Calculated properties

Ga dangling bond (backed by three N) with added Cl near the interface of Al2SiO5 on GaN(0001), interface 1 (Al2SiO5 on Ga-polar GaN(0001)), 0.8 Å into the GaN by HISS (remark: one site in one model; the site was built around H, so may be tight; a lower structure may be missing; includes a wider rearrangement of the stack; not checked against measurements) => binding energy (positive if bound) relative to a free Cl atom (charge +1 before and after) -0.42 eV
uncovered (0001) face of ruthenium, Mo atom (in Cl2Mo; bonded to 2 Cl, and to 4 Ru of the surface) of the adsorbed product of the step MoCl3* → MoCl2* + Cl* (earlier: MoCl5 dissociates at its bond to Cl, then the fragment gives Cl to the face), coverage 0.99 × 10¹⁴ cm⁻² by r2SCAN on r2SCAN+rVV10 geometries (remark: the product may have lower forms) => Bader charge of Mo (ground state) 1.02 e, Bader charge of Mo (with the core hole, counting its charge) 0.63 e, adsorbate's gain of Bader electrons with the core hole (which overstates the charge transfer) 1.30
SiBr2CH3* → SiBrCH3* + Br* on Si-terminated TiSi(210) (b < c < a) by harmonic transition-state theory on optB88-vdW//rev-vdW-DF2 (remark: the same calculation in rev-vdW-DF2 missed its lab check on barriers) => log10 of the forward rate constant in s⁻¹ (200 °C) 12.2, log10 of the forward rate constant in s⁻¹ (300 °C) 12.3, log10 of the forward rate constant in s⁻¹ (400 °C) 12.4, log10 of the backward rate constant in s⁻¹ (300 °C, per site at unit coverages) 12.0
freestanding Hf0.5Zr0.5O2 membrane with (-101) faces and 8 cation layers, derived from the monoclinic P21/c polymorph, hafnium and zirconium occupying alternate planes, 1 NH3 added to each face of the 35 Å² cell by r2SCAN+rVV10 (remark: not checked against measurements) => surface energy (mean of both faces, relative to the crystal and free NH3 at 0 K) 1.18 J/m2, energy relative to the bulk monoclinic (P21/c) phase and free NH3 at 0 K 322.0 meV per cation, energy change from the bare film (per NH3 taken up, negative if favorable) -1.199 eV
bare Mo(110), reaction MoOCl4 → MoOCl3* + Cl* at a full inhibitor layer of 3-hexyne (bound by hexyne → C6H9* + ½ H2; 3.3 per nm²), less one molecule per cell,, 1.54 nm² cell by rev-vdW-DF2//r2SCAN+rVV10 (remark: not checked against measurements; other bonds change too) => reaction energy (from the separated reactants to the adsorbed products) -5.43 eV
gaseous Si(vinyl)Cl3, name: trichloro(vinyl)silane by binary-encounter-Bethe (BEB) theory on Hartree-Fock orbitals with an ωB97M-V threshold (remark: not checked against measurements) => electron-impact ionization rate coefficient (Maxwellian electrons, kT = 2 eV) 2.1e-16 m³/s, electron-impact ionization rate coefficient (Maxwellian electrons, kT = 3 eV) 2.2e-15 m³/s, electron-impact ionization rate coefficient (Maxwellian electrons, kT = 5 eV) 1.8e-14 m³/s, electron-impact ionization rate coefficient (Maxwellian electrons, kT = 10 eV) 1e-13 m³/s
amorphous Si3N4 with 4.3 NH2 and 4.3 NH per nm², carrying the product of Mo(C6H6)2 → Mo(C6H6)* + C6H6, reaction Mo(C6H6)* + H2 → Mo(H2)* + C6H6 (with the co-reactant's H-H bond parted), supercell area of 1.16 nm² by r2SCAN+rVV10 (remark: not checked against measurements; a higher saddle may lie on the way; a lower path may exist; a structure isn't fully relaxed; its edge-sharing tetrahedra may be unusually reactive; its electronic state is in doubt; one patch of a glass that a learned potential made; the precursor's own reaction is doubtful; the products lie above the transition state; the saddle may be that of another motion; the slab has a lower form) => transition-state energy (relative to the separated reactants) 1.83 eV
nitrogen-on-oxygen substitutional defect in amorphous indium-gallium-zinc oxide (In:Ga:Zn molar ratio of 4:1:1), O site coordinated by one Ga (1.98 Å), one Zn (2.05 Å) and two In (2.11, 2.21 Å) in the pristine host by DD-PBE0 (remark: a learned potential made the glass; not checked against measurements, and a related check on crystals missed; one site in one model; may include the glass's own relaxation; includes a lasting rearrangement of the glass) => transition level below conduction band (+1/-1) 0.86 eV, transition level above valence band (+1/-1) 2.18 eV
sigma-9 symmetric tilt boundary in face-centred cubic rhodium ((221) plane, [1-10] rotation axis) by PBEsol + Landauer transport (remark: the same calculation in r2SCAN missed its lab check) => specific resistance 0.409 fΩ m², mean electron reflection probability 47.9 %, Landauer conductance per area 1.171 ×10¹⁵ S/m²
monoclinic HfO2 [P21/c], oxygen vacancies, threefold-coordinated O site, +2 charge state, free-carrier scattering neglected, defect concentration 1×10²⁰ cm⁻³, directionally averaged by HSE06 (partly with r2SCAN force constants) + T-matrix and Boltzmann transport (remark: the same calculation in r2SCAN missed its lab check on dopants that give free carriers; the defect's scattering is probably a little low; the host's anharmonic force constants fit less well than usual; a lower structure may have been missed; this charge state may not be the stable one) => lattice thermal conductivity at 200 K 15.8 W/(m K), lattice thermal conductivity at 400 K 8.25 W/(m K), lattice thermal conductivity at 600 K 5.79 W/(m K)
bare, unpassivated (110) RuAl, Cl atom (in Cl3MoO; bonded to Mo) of reacted MoOCl4 (split into Cl3MoO (on Al and Ru) and Cl (on Al and Ru)), coverage 1.00 × 10¹⁴ cm⁻² by r2SCAN on r2SCAN+rVV10 geometries (remark: other products may be lower) => Bader charge of Cl (ground state) -0.53 e, Bader charge of Cl (with the core hole, counting its charge) 0.03 e, adsorbate's gain of Bader electrons with the core hole (which overstates the charge transfer) 0.81
Ni cluster with 4 atoms on Ta(110), most stable of the structures adsorbed flat by r2SCAN+rVV10 => shortest Ni-Ni distance within the cluster 2.64 Å, shortest distance to a surface Ta atom 2.41 Å, net Bader charge on the cluster -2.35 e, net Hirshfeld spin moment on the cluster 0.0 μB, adhesion energy against the free cluster frozen in this shape (positive if bound) 15.65 eV
adsorbate-free β-Ga2O3(010), ligand transfer O* + NbF5 → O-NbF4* + F*, which hands F to a top Ga atom (originally bonded to 3 O), cell area 1.37 nm² by ωB97M-V//r2SCAN+rVV10 (remark: not checked against measurements; a ligand has nearly transferred in the adsorbed state; the surface is metastable, as it has a lower form) => adsorption energy before reaction (negative if bound) -3.60 eV
α-AlF3(01-12) at the pentacoordinated surface site, top Al atom (originally bonded to 5 F) carrying 1 Cl (the surface has 1 F fewer), cell area 1.92 nm² by r2SCAN+rVV10 (remark: a state may be metastable) => Bader charge of the Al atom 2.62 e, outward displacement of the Al atom 0.04 Å, length of the Al atom's shortest bond to the surface 1.74 Å, number of the Al atom's remaining bonds to the surface 4
uncovered (111) face of iridium, O atom (bonded to N) of intact adsorbed NO, coverage 0.98 × 10¹⁴ cm⁻² by RPBE ΔSCF on r2SCAN+rVV10 geometries (remark: not checked against measurements) => core-level O 1s binding-energy shift (relative to O bonded to 2 H in gaseous H2O, after adding the adsorbate-free surface's work function) -4.01 eV
4H-SiC(0001) with 1 ML of OH atop Si, after OH-to-Cl exchange at 6.1 sites per nm², removal of one surface atom as CCl4(g), cell area 0.98 nm² by r2SCAN+rVV10 (remark: not checked against measurements; an upper bound; on the hexagonally stacked one of this polytype's two terraces; the starting surface has a lower form) => removal energy (at the easiest site found, with any ligands taken from the surface) 14.29 eV
(111) intrinsic stacking fault in a zinc-blende Al0.5In0.5As random alloy, unsegregated by DFT-r2SCAN (remark: this method missed its lab check) => fault energy 25.0 mJ/m²
Cl at the Σ13 (431)[-111] symmetric tilt grain boundary in fcc Cu, substituting on the most open Cu site, one solute atom per 0.98 nm² by DFT-r2SCAN (remark: this method missed its lab check) => segregation energy from a substitutional site in bulk Cu (negative if bound) -1.13 eV
ionization of the monoanion [NbOF4(H2O)]⁻ to the dianion [NbOF4(OH)]²⁻ and H⁺ in aqueous media by ωB97M-V/SMD//B3LYP-D4 with 12 explicit outer waters (remark: this method missed its lab check; the method's mean absolute error on like measurements is 1.6 log units) => pKa at 25 °C 6.4, standard Gibbs energy of reaction at 25 °C 36.7 kJ/mol
Co(CH3N(CH3)CH2CHN(CH3)CH3)Cl adsorbed on Co(0001) by RPBE//rev-vdW-DF2 (remark: the same calculation in rev-vdW-DF2 missed its lab check) => formation energy (against Co(s), CH4(g), NH3(g), HCl(g) and H2(g)) 7.87 eV
rock-salt MgO, point defect Br_{O}, charge state +1 by HSE06 (partly with r2SCAN force constants) + T-matrix (remark: not checked against measurements; the defect's scattering is probably a little low; a weak resonance can come from the cell's size) => resonant phonon-scattering frequency 5.1 THz
SiF2I adsorbed on Si-terminated tetragonal WSi2(112) by r2SCAN+rVV10//rev-vdW-DF2 (remark: the same calculation in rev-vdW-DF2 missed its lab check; some starts fell apart, so it may be short-lived) => formation energy (against HF(g), SiH4(g), HI(g) and H2(g)) -4.46 eV
the reaction CH2CC* → CHCC* + H* on Co/Si-terminated CoSi(100) by r2SCAN+rVV10//rev-vdW-DF2 (remark: not checked against measurements; the slab's lower magnetic state isn't used) => reaction energy (each species adsorbed separately) 0.23 eV
HNMe2 adsorbed on Si(100)-(2×1), with one Cl on each dimer atom, coverage 0.85 per nm², intact by RPBE-D3//r2SCAN+rVV10 (remark: not checked against measurements) => adsorption energy (negative if bound) -0.25 eV
gas-phase dissociation Sn(vinyl)⁻ → Sn + C2H3⁻ by ωB97M-V//ωB97X-D3(BJ) (remark: not checked against measurements; an atom's spin-orbit lowering may be too small) => dissociation energy at 0 K 2.94 eV
bixbyite In2O3 [Ia-3], copper hopping between interstitial positions, path: the lowest for long-range travel, charge +1 by DFT-HSE06 (remark: not checked against measurements) => migration barrier 0.27 eV, migration volume (positive if pressure raises the barrier) -0.7 Å³, slope of the migration barrier with tensile biaxial strain in the (001) plane (minimum over orientations) -2 meV/%, slope of the migration barrier with tensile biaxial strain in the (001) plane (maximum over orientations) 24 meV/%, slope of the migration barrier with tensile strain under uniaxial stress along [110] (minimum over orientations) -20 meV/%, slope of the migration barrier with tensile strain under uniaxial stress along [110] (maximum over orientations) 36 meV/%
Al_6 on α-cristobalite SiO2(101) with 4.9 F/nm², prior to any reaction with the substrate by DFT-PBEsol (remark: the same calculation in r2SCAN+rVV10 missed its lab check; rests on an intact structure that is metastable against reacting with the surface; the flat form isn't level) => energy of the heaped or upright form less the flat-lying form -1.01 eV
amorphous oxide of In and Ga in the atomic ratio 3:1, In atom (with a share of the trapped electrons; neighbours O at 2.09, 2.26, 2.29 and 2.35 Å; nearest metal Ga at 2.75 Å; 3.53 Å from the defect) at interstitial H (charge -1; as a hydroxyl; nearest metals In at 2.6 Å, Ga at 2.8 Å, Ga at 2.8 Å, In at 2.9 Å and Ga at 3.0 Å) by DFT-r2SCAN (remark: not checked against measurements; a learned potential made the glass; it may ionize in a larger cell; metals trap two of the electrons, and in HSE06 such forms are almost never as stable as charge +1; without the cell's charged background, about 0.2 eV higher per unit of positive charge; with the core hole its sign may differ) => initial-state In 1s binding-energy shift (relative to its element's mean in the defect-free film) 0.23 eV, initial-state In 1s binding-energy shift (relative to the same atom without the defect) -0.13 eV
gas-phase reaction V(NiPr2)4 → V(NHiPr)(NiPr2)3 + propene by r2SCAN-D4//PBE0-D3(BJ) (remark: not checked against measurements) => activation enthalpy at 298 K (one step) 279.4 kJ/mol
Ti3P-type Ta3Si by r2SCAN+rVV10//rev-vdW-DF2 => harmonic enthalpy of formation at 298 K -0.487 eV/atom
wurtzite GaN with 8.33% Li and 16.7% Si on the cation sublattice, zero stress, single Ga36Si8Li4N48 SQS, monodomain state by DFT-PBEsol (remark: not checked against measurements) => piezoelectric constant e33 0.78 C/m², piezoelectric constant e31 -0.37 C/m², piezoelectric constant e15 -0.28 C/m², piezoelectric constant e31,f of a clamped film -0.56 C/m²
the reaction AlH2(iPr-amd)* → AlH(iPr-amd)* + H* on Al/Co-terminated CoAl(110), iPr-amd: N,N'-diisopropylacetamidinate by r2SCAN+rVV10//rev-vdW-DF2 (remark: this method puts whole depositions too far uphill; the slab's lower magnetic state isn't used) => reaction energy (each species adsorbed separately) -0.05 eV